DFT results

## NaBa3Nb2O9 (No. 164)
AM05 results
DOS within ~0.4 eV of EF: 0.686 states/eV per atom

## Bi4SeS2 (No. 166)
rMGGAC results
DOS within ~0.4 eV of EF: 0.158 states/eV per atom

## MnIr2Co (P4/mmm), neutral Mn vacancy, 32-atom cell
GGA-PBEsol results
remark: doubtful
DOS within ~0.4 eV of EF: 1.126 states/eV per atom
degree of spin polarisation around EF: 37.03 %
total magnetization of the cell: 10.34 μB
largest local spin magnetic moment μ_spin: 2.401 μB

## UPtAl (No. 189), Al-site Sn (Sn_Al), site fraction 1/9
HSE results
DOS within ~0.4 eV of EF: 0.402 states/eV per atom
degree of spin polarisation around EF: 9.83 %
total magnetization of the cell: 21.06 μB
largest local spin magnetic moment μ_spin: 2.039 μB

## Sr2CaGa2Ge2 (Immm)
vdW-DF results
DOS within ~0.4 eV of EF: 0.299 states/eV per atom

## La3Pt4Ga4 (No. 12), Pt-site Ni (Ni_Pt) (6-fold site), site fraction 1/12
HSE results
DOS within ~0.4 eV of EF: 0.399 states/eV per atom

## L21 Co2FeSi, Si-site Pt (Pt_Si), site fraction 1/8
GGA-PBEsol results
remark: doubtful: two programs disagree under PBEsol
DOS within ~0.4 eV of EF: 0.961 states/eV per atom
total magnetization of the cell: 41.22 μB

## TiMo3S4Se4 (No. 156), neutral vacant S site (Va_S) (site 1 of 4), 36-atom simulation cell
DFT-LDA results
DOS within ~0.4 eV of EF: 0.247 states/eV per atom